Simulation summary

## β-gallium oxide (C2/m), cadmium at the gallium position, Ga_oct site, q = -1, 1×10²⁰ defects cm⁻³, without phonon-electron scattering, cell with b < c < a
PBEsol (partly with r2SCAN force constants) + T-matrix and Boltzmann transport results
remark: the same calculation in r2SCAN missed its lab check on dopants that give free carriers; the defect's scattering is probably a little low
lattice thermal conductivity κ_lat in the [100] direction at 300 K: 10.6 W/m-K
lattice thermal conductivity along the b axis at 300 K: 17.4 W/m-K
κph (⊥ ab, T = 300 K): 13.7 W/m-K

## m-zirconia, oxygen monovacancy (V_O), three-coordinate O site, charge state q = 0, isotropic average
r2SCAN + T-matrix and Boltzmann transport results
remark: this method missed its lab check; the change in the bonds probably reaches beyond the atoms calculated; the host's anharmonic force constants fit less well than usual; a lower structure may have been missed; this charge state may not be the stable one
lattice contribution to the thermal conductivity at 300 K with 1 × 10¹⁷ defects per cm³: 10.8 W/m-K
phonon heat conductivity for 1 × 10¹⁸ defects per cubic centimetre at 300 K: 10.8 W/m-K
lattice thermal conductivity κl (300 K, 1e19 defects/cm³): 10.6 W/m-K
κph (T = 300 K, N_def = 1 × 10²⁰ cm⁻³): 9.63 W/m-K
300 K lattice thermal conductivity at a defect density of 1E21 cm-3: 6.34 W/m-K

## wurtzite aluminum nitride (P63mc), cobalt at the aluminum position, charge state +2, free-carrier scattering neglected, directionally averaged
PBEsol (partly with r2SCAN force constants) + T-matrix and Boltzmann transport results
remark: the same calculation in r2SCAN missed its lab check on dopants that give free carriers; the defect's scattering is probably a little low; from a small supercell, whose images affect the defect strongly
lattice contribution to the thermal conductivity at 300 K with 1 × 10¹⁷ defects per cm³: 312 W/m-K
phonon heat conductivity for 1 × 10¹⁸ defects per cubic centimetre at 300 K: 308 W/m-K
lattice thermal conductivity κl (300 K, 1e19 defects/cm³): 272 W/m-K
κph (T = 300 K, N_def = 1 × 10²⁰ cm⁻³): 158 W/m-K
300 K lattice thermal conductivity at a defect density of 1E21 cm-3: 60.9 W/m-K

## 4H-silicon carbide, interstitial arsenic atom, polytype 4H, q = 0, 1 unpaired electron(s), defect density 1×10^20 cm^-3
HSE06 (partly with r2SCAN force constants) + T-matrix and Boltzmann transport results
remark: the same calculation in r2SCAN missed its lab check; leaves out scattering by the defect's spin or reorientation; from a small supercell, whose images affect the defect strongly
lattice thermal conductivity perpendicular to the c axis at 300 K: 150 W/m-K
c-axis lattice thermal conductivity κL at 300 K: 136 W/m-K